## dimer-reconstructed Ge(100)-(2×1) surface with each dimer atom capped by one Cl, etch step (*Ge)GeCl3 + Br(g) → *Ge• + GeBrCl3(g) (Br• breaking the last Ge-Ge back bond; once the site has reacted with 2 Cl2), 1.28 nm² supercell
RPBE//r2SCAN+rVV10 results
remark: not checked against measurements; includes the strain of a crowded layer
energy to desorb the gaseous product: -0.21 eV

## pristine ZrN(100), ordered monolayer of the carboxylic acid C11H5F17O2 (R-COOH → RCOO* + ½ H2, R = 1H,1H,2H,2H-perfluorodecyl), molecular coverage 3.82 nm⁻², 2 per periodic cell
r2SCAN+rVV10 on rev-vdW-DF2 geometries results
remark: not checked against measurements
grafting energy per molecule from the vapour onto the ungrafted surface (favourable when negative): -3.94 eV
surface work function prior to functionalisation: 2.29 eV